| formula | experiment | functional | G<sub>VRH</sub> [GPa] | aggregate Young's modulus Y (VRH) [GPa] | elastic constant C<sub>11</sub> [GPa] | elastic constant C<sub>12</sub> [GPa] | elastic constant C<sub>44</sub> [GPa] | Poisson's ratio (Hill) |
|---|---|---|---|---|---|---|---|---|
| face-centered cubic copper | shear modulus 48.3 GPa (fcc), Young's modulus 120 GPa (hard drawn), C11 170 GPa (fcc, single crystal, 298 K), C12 122 GPa (cubic, single crystal, 298 K, adiabatic), C44 75.1 GPa (A1, single crystal, 298 K, adiabatic), Poisson's ratio 0.343 (A1 (fcc)) | EAM (force field) | 46.16 | 124.7 | 167.4 | 124.5 | 76.58 | 0.350 |